{"formula": "H-terminated Si(111) (one H per surface Si atom)", "case": "band of the umbrella of CH3 bonded to N (mixed with the antisymmetric deformation of CH3 bonded to N; 3 modes per cell) at the reacting site after the step Si-H* + Hf(NEtMe)4 → Si-Hf(NEtMe)3* + HNEtMe, in-plane cell area of 1.2 nm²", "xc": "rev-vdW-DF2", "remark": "not checked against measurements; the product may have lower forms", "IR intensity per cell from the dynamic dipole normal to the surface [km/mol]": 2.2}
{"formula": "a-SiO2 (4.1 OH/nm²)", "case": "band of the bend of OH bonded to Si (the highest in wavenumber of 4 such; one mode per cell) at the reacting site before the step O-H* + SiMe2(NMe2)2 → O-SiMe(NMe2)2* + CH4, in-plane cell area of 1.5 nm²", "xc": "r2SCAN+rVV10", "remark": "not checked against measurements; one small patch, and a learned potential made the glass", "IR intensity per cell from the dynamic dipole normal to the surface [km/mol]": 29}